transition-state theory on r2SCAN+rVV10 gives the reaction Hf(MeCp)2Me(OMe) → C14H19HfO* + H* (by C-H scission; Hf(MeCp)2Me(OMe) = methoxo(methyl)bis(methylcyclopentadienyl)hafnium) at a full inhibitor layer of 3-hexyne (bound by hexyne → C6H9* + ½ H2; 3.4 per nm²) on clean tungsten (110) surface (10 Pa gas pressure, 1.48 nm² cell) (remark: not checked against measurements; a product has no bond to the surface, and might desorb; assumes that the H is carried off; with estimated vibrations) a log10 of the net rate per site in s⁻¹, ignoring competing reactions (150 °C) of -16.9, a log10 of the net rate per site in s⁻¹, ignoring competing reactions (250 °C) of -14.5 and a log10 of the net rate per site in s⁻¹, ignoring competing reactions (350 °C) of -12.9. transition-state theory on r2SCAN+rVV10 gives the reaction AlEt3 → AlEt2* + Et* (AlEt3 = triethylaluminium) at a full inhibitor layer of aniline (bound by aniline → C6H6N* + ½ H2; 1.9 per nm²), less one molecule per cell, on clean ruthenium (0001) surface (10 Pa gas pressure, 1.57 nm² cell) (remark: not checked against measurements; an unconfirmed saddle; the product can fall back, so it assumes a further step that takes 1 s; with estimated vibrations) a log10 of the net rate per site in s⁻¹, ignoring competing reactions (150 °C) of 2.3, a log10 of the net rate per site in s⁻¹, ignoring competing reactions (250 °C) of 1.8 and a log10 of the net rate per site in s⁻¹, ignoring competing reactions (350 °C) of 1.6. transition-state theory on ωB97M-V//r2SCAN+rVV10 predicts that the reaction [C4H12NSi]* + Ru(chd)(CO)3 → [C4H12NSi]Ru(chd)(CO)2* + CO (Ru(chd)(CO)3 = tricarbonyl(1,3-cyclohexadiene)ruthenium) at a full inhibitor layer of bis(dimethylamino)dimethylsilane (bound by SiMe2(NMe2)2 + H* → SiC4H12N* + C2H7N; 2.1 per nm²) on OH-terminated amorphous SiO2 (4.1 OH nm⁻²) (10 Pa gas pressure, 1.45 nm² cell) (remark: not checked against measurements; an unconfirmed saddle; one patch of a glass that a learned potential made; the separated products may be too high; the slab has a lower form; with estimated vibrations) has a log10 of the net rate per site in s⁻¹, ignoring competing reactions (150 °C) of -13.8, a log10 of the net rate per site in s⁻¹, ignoring competing reactions (250 °C) of -11.3 and a log10 of the net rate per site in s⁻¹, ignoring competing reactions (350 °C) of -9.5. transition-state theory on optB88-vdW//r2SCAN+rVV10 gives the reaction N-H* + Hf(MeCp)2Me(OMe) → N-Hf(MeCp)2(OMe)* + CH4 (Hf(MeCp)2Me(OMe) = methoxo(methyl)bis(methylcyclopentadienyl)hafnium) at a full inhibitor layer of acetylacetone (enol) (bound by Hacac + NH2* → C5H7O2* + NH3; 3.4 per nm²) on amorphous Si3N4 with 4.3 NH2 and 4.3 NH per 100 Å² of surface (10 Pa gas pressure, 1.16 nm² cell) (remark: not checked against measurements; from a constrained structure, not a true saddle; its edge-sharing tetrahedra may be unusually reactive; one patch of a glass that a learned potential made; the final products' energy is unknown; the slab has a lower form; with estimated vibrations) a log10 of the net rate per site in s⁻¹, ignoring competing reactions (150 °C) of -85.4, a log10 of the net rate per site in s⁻¹, ignoring competing reactions (250 °C) of -70.0 and a log10 of the net rate per site in s⁻¹, ignoring competing reactions (350 °C) of -59.5. transition-state theory on ωB97M-V//r2SCAN+rVV10 gives the reaction O-H* + HBpin → O-B(pin)* + H2 (HBpin = pinacolborane) on amorphous Al2O3 with 7.2 OH per nm² (1.11 nm² cell, gas at 10 Pa) (remark: r2SCAN+rVV10 missed its lab check on sticking probabilities; a higher saddle may lie on the way; includes a surface proton's move; one patch of a glass that a learned potential made; other bonds change too; the slab has a lower form) a log10 of the net rate per site in s⁻¹, ignoring competing reactions (150 °C) of 1.1, a log10 of the net rate per site in s⁻¹, ignoring competing reactions (250 °C) of 1.4, a log10 of the net rate per site in s⁻¹, ignoring competing reactions (350 °C) of 0.9 and a log10 of the net rate per site in s⁻¹, ignoring competing reactions (450 °C) of 0.6. transition-state theory on optB88-vdW//r2SCAN+rVV10 predicts that the reaction C11H19O2* + H* → Hthd at a full inhibitor layer of 2,2,6,6-tetramethyl-3,5-heptanedione (enol) (bound by Hthd + OH* → C11H19O2* + H2O; 1.7 per nm²) on amorphous HfO2 with 6.7 OH per nm² (1.19 nm² cell) (remark: r2SCAN+rVV10 missed its lab check on layers' densities and losses; one patch of a glass that a learned potential made) has a log10 of the net rate per site in s⁻¹, ignoring competing reactions (150 °C) of -6.6, a log10 of the net rate per site in s⁻¹, ignoring competing reactions (250 °C) of -1.7, a log10 of the net rate per site in s⁻¹, ignoring competing reactions (350 °C) of 1.6 and a log10 of the net rate per site in s⁻¹, ignoring competing reactions (450 °C) of 3.9.